First-principles data

| Compound | System | Theory | Remark | Result |
|---|---|---|---|---|
| P diffusion along the coincidence interface of Ru(0001) with Si-terminated 3C-SiC(111) | commensurate 4:3 interface supercell, rotated 30°, SiC strained 1.4%/1.4% | DFT (r2SCAN) | this method missed its lab check; an idealized interface | substitutional phosphorus energy relative to the most stable phosphorus state there 0.00 eV; excess energy of the P_Ru–V_Ru defect complex over the most favorable P state there 1.55 eV; energy of the P interstitial/interstitialcy relative to the lowest-energy P configuration there 1.64 eV |
| P diffusion along the Ir(111)/O-terminated α-quartz SiO$_{2}$(0001) coincidence interface | commensurate 13:4 interface supercell, rotated 13.9°, SiO$_{2}$ strained -0.4%/-0.4% | DFT-PBEsol | the same calculation in r2SCAN missed its lab check; an idealized interface | substitutional phosphorus energy relative to the most stable phosphorus state there 1.33 eV |